First-principles data

According to GGA-PBE, RuPt2Te6 (space group C2/m) has a near-Fermi-level density of states (DOS, window half-width ≈ 0.2 eV) of 0.453 states/eV per atom.

According to r2SCAN meta-GGA, Ti3MoN2 (space group Imm2) (-2% biaxial strain in the (001) plane) has a near-Fermi-level density of states (DOS, window half-width ≈ 0.2 eV) of 0.615 states/eV per atom.

At the r2SCAN meta-GGA level, hexagonal Au$_{2}$In (space group P6$_{3}$/mmc, No. 194) shows a near-Fermi-level density of states (DOS, window half-width ≈ 0.2 eV) of 0.277 states/eV per atom.

According to MS2, rhombohedral Si$_{5}$CGe$_{4}$ (space group R3m, No. 160) (-2% strain applied along the [0001] axis) has a near-Fermi-level density of states (DOS, window half-width ≈ 0.2 eV) of 0.039 states/eV per atom.

According to GGA-PBEsol, delta′-Ti2N (space group I41/amd) (+1.5% biaxial strain in the (001) plane) has a near-Fermi-level density of states (DOS, window half-width ≈ 0.2 eV) of 0.453 states/eV per atom, an elastic strain energy of 7.917 meV atom⁻¹ and an average in-plane stress (tensile positive) of 6.678 GPa.

According to GGA-PBE, trigonal Sn$_{2}$CGe (space group P3m1, No. 156) (remark: doubtful) has a near-Fermi-level density of states (DOS, window half-width ≈ 0.2 eV) of 0.214 states/eV per atom and an average Fermi velocity of 3.980 10⁵ m/s.

At the GGA-PBEsol level, TlVCSn (space group P3m1) shows a near-Fermi-level density of states (DOS, window half-width ≈ 0.2 eV) of 0.631 states/eV per atom and an average Fermi velocity of 2.464 10⁵ m/s.

According to DFT-LDA, tetragonal PtCu$_{3}$As$_{2}$ (space group P-4m2, No. 115) (strained +1.5% in shear between [001] and [110]) has a near-Fermi-level density of states (DOS, window half-width ≈ 0.2 eV) of 0.377 states/eV per atom and an elastic strain energy of 0.112 meV atom⁻¹.

According to optB88-vdW, CaGa2 (space group P63/mmc) has a near-Fermi-level density of states (DOS, window half-width ≈ 0.2 eV) of 0.125 states/eV per atom.

At the GGA-PBE level, tetragonal TiYAl$_{2}$O$_{6}$ (space group P4/mmm, No. 123) shows a near-Fermi-level density of states (DOS, window half-width ≈ 0.2 eV) of 0.252 states/eV per atom, a degree of spin polarisation around E$_{F}$ of 99.91 % and a largest on-site spin moment of 0.967 Bohr magnetons.

According to r2SCAN+rVV10, trigonal LiGaSSe (space group P3m1, No. 156) (under biaxial strain of -2% in the (0001) plane) has a near-Fermi-level density of states (DOS, window half-width ≈ 0.2 eV) of 0.193 states/eV per atom.

According to r2SCAN meta-GGA, HfCu2Al (space group P4mm) (on the lattice of TiCu2Al) has a near-Fermi-level density of states (DOS, window half-width ≈ 0.2 eV) of 0.502 states/eV per atom and an average Fermi velocity of 4.955 10⁵ m/s.